Simulation summary

We ran DFT (PBEsol) on Zn₂Cs₂AsSb (P6̄m2, hexagonal) and found that its lowest optical phonon at the zone centre (negative if imaginary) is 33.16 cm⁻¹.
When Pb₄GeSn₃ (P4̄3m, cubic) is calculated with BLYP, the formation energy is 0.09 eV/atom.
When AlGaIn₂As₄ (Pmm2, orthorhombic) is calculated with r2SCAN meta-GGA, the lattice constant a is 4.156 Å, the lattice constant b is 4.161 Å, the lattice constant c is 11.81 Å, the density is 5.090 g/cm³ and the mean distance to the nearest neighbour is 2.531 Å.
We ran r2SCAN meta-GGA on TlGa3Al2P6 (P3m1) and found that its lowest optical phonon at the zone centre (negative if imaginary) is 36.60 cm⁻¹.
When CdKRbO₂ (I4mm, tetragonal) is calculated with DFT (PBEsol), the volume is 22.5 Å³/atom.
When CuAu₅ (Pmmm, orthorhombic) is calculated with SG4, the volume is 16.0 Å³/atom.
We ran rSCAN on CaY2InC (P4/mmm) and found that its formation energy is -0.50 eV/atom.
When AgCu₂Ru (F4̄3m, cubic) is calculated with HSEsol, the volume is 13.9 Å³/atom.
We ran DFT (PBEsol) on CdHgS₂ (P3m1, trigonal) and found that its elastic constant C33 is 93.59 GPa, its elastic constant C44 is 13.85 GPa, its Poisson's ratio (Hill average) is 0.376, its longitudinal speed of sound in a polycrystal is 3.645 km/s, its transverse speed of sound in a polycrystal is 1.626 km/s and its elastic Debye temperature is 186.4 K.
When Ge4RuP4 (P1) (+1.5% biaxial strain in the (001) plane) is calculated with r2SCAN meta-GGA, the lowest optical phonon at the zone centre (negative if imaginary) is 137.8 cm⁻¹.
We ran r2SCAN+rVV10 on NiHfSi₂ (Pmn2₁, orthorhombic) and found that its density of states within about 0.2 eV of the Fermi level is 0.253 states/eV per atom.
We ran HSE06 hybrid DFT on Ca₄RbKCs₂Sb₄ (I4mm, tetragonal) and found that its calculated band gap is 2.12 eV.